Simulation summary

Within PBEsol, a neutral lithium interstitial defect (Li_i) in monoclinic ordered Sn0.5Ge0.1Si0.4 in Cm (30-atom cell) is found to have a N(E) within ~0.4 eV of EF of 0.243 states/eV per atom.
tetragonal ordered Sr0.625Ca0.375 in I4/mmm was studied in PBE, where its N(E) within ~0.4 eV of EF equals 1.256 states/eV per atom, its modulus of rigidity (Hill average) equals 6.47 GPa, its Hill-averaged Young's modulus equals 16.71 GPa, its ΔH_mix from the Fm-3m end members Sr and Ca equals 18.03 meV/atom, its Poisson's ratio νH in the Hill approximation equals 0.291 and its longitudinal acoustic velocity (polycrystalline average) equals 3.075 km s⁻¹.
A neutral carbon interstitial defect (C_i) in cubic Co in Fm-3m (27-atom cell) was studied in PBEsol, where its N(E) within ~0.4 eV of EF equals 1.118 states/eV per atom, its spin polarisation near the Fermi level equals -52.65 %, its total spin magnetic moment of the cell equals 39.75 μB and its max. atomic spin moment ms equals 1.684 μB.
A neutral N vacancy in TiVCN in P4/mmm (32-atom cell) was studied in r2SCAN, where its N(E) within ~0.4 eV of EF equals 0.538 states/eV per atom.
Within r2SCAN, a neutral Sc vacancy (site 2 of 3) in MgSc7 in P-6m2 (24-atom cell) is found to have a N(E) within ~0.4 eV of EF of 1.632 states/eV per atom.
Within r2SCAN+rVV10, antimony incorporated on the arsenic sublattice (SbAs) in pyrite-type PdAs2 (1 in 16) is found to have a N(E) within ~0.4 eV of EF of 0.221 states/eV per atom.
Ga substituting for Al (next to 8 Al, 1 Nb and 3 Ti) in TiNbAl6 in C2/m (1 in 18) was studied in PBEsol, where its N(E) within ~0.4 eV of EF equals 0.317 states/eV per atom.
Within PBE+rVV10L, a neutral titanium vacancy defect (VTi) in hexagonal WTiBSe in P-6m2 (32-atom cell) is found to have a N(E) within ~0.4 eV of EF of 0.367 states/eV per atom.
tetragonal Cu3Pd in P4/mmm (under -2% of biaxial strain in the (001) plane) was studied in PBE, where its N(E) within ~0.4 eV of EF equals 0.365 states/eV per atom.
Within revPBE+D3(BJ), neutral bismuth on the lithium site (BiLi) (site 4 of 4) in rhombohedral BiInAg2Li4 in R3m (32-atom cell) is found to have a N(E) within ~0.4 eV of EF of 0.238 states/eV per atom.
Within PBE, trigonal ordered GaP0.5Sb0.5 in P3m1 is found to have a N(E) within ~0.4 eV of EF of 0.079 states/eV per atom.
Within r2SCAN, Sb substituting for Bi in Laves phase CsBi2 in Fd-3m (1 in 16) (remark: doubtful) is found to have a N(E) within ~0.4 eV of EF of 0.329 states/eV per atom.
Within PBE, a neutral V-on-Ta antisite in VTaSe4 in P-6m2 (under -0.8% of biaxial strain in the (0001) plane, 24-atom cell) is found to have a N(E) within ~0.4 eV of EF of 0.497 states/eV per atom, a spin polarisation near the Fermi level of -14.22 %, a total spin magnetic moment of the cell of 5.301 μB and a max. atomic spin moment ms of 1.392 μB.
B2 AlRu was studied in LAK, where its N(E) within ~0.4 eV of EF equals 0.692 states/eV per atom.
Within revPBE, a vanadium substitutional in W (1 in 32) is found to have a N(E) within ~0.4 eV of EF of 0.440 states/eV per atom.
Within PBE+D3(BJ), trigonal MoTaS3Te in P3m1 (remark: doubtful) is found to have a N(E) within ~0.4 eV of EF of 0.393 states/eV per atom.
S substituting for P (site 1 of 2) in Mn2P in P-62m (1 in 9) was studied in PBE, where its N(E) within ~0.4 eV of EF equals 0.876 states/eV per atom, its spin polarisation near the Fermi level equals 27.28 %, its total spin magnetic moment of the cell equals 32.28 μB and its max. atomic spin moment ms equals 2.672 μB.
Within AM05, cubic Si4GeC3 in P-43m (remark: doubtful) is found to have a N(E) within ~0.4 eV of EF of 0.121 states/eV per atom.
Antimony incorporated on the indium sublattice (SbIn) in rock-salt InN in Fm-3m (1 in 16) was studied in optB88-vdW, where its N(E) within ~0.4 eV of EF equals 0.072 states/eV per atom.
Niobium incorporated on the aluminum sublattice (NbAl) in L21 Ru2AlTi (25% Nb) was studied in PBEsol (remark: doubtful), where its N(E) within ~0.4 eV of EF equals 0.415 states/eV per atom.
monoclinic WTiS4 in Cm was studied in optB88-vdW, where its N(E) within ~0.4 eV of EF equals 0.303 states/eV per atom.
tetragonal NbTiSr2O6 in P4/mmm was studied in PBEsol, where its N(E) within ~0.4 eV of EF equals 0.204 states/eV per atom.
The neutral carbon self-interstitial (C_i) in hexagonal Ge3C in P6_3mc (32-atom cell) was studied in GFN1-xTB (tight binding), where its N(E) within ~0.4 eV of EF equals 0.282 states/eV per atom.
Phosphorus incorporated on the carbon sublattice (PC) in Nb2CSn MAX phase (1 in 8) was studied in r2SCAN, where its N(E) within ~0.4 eV of EF equals 0.481 states/eV per atom.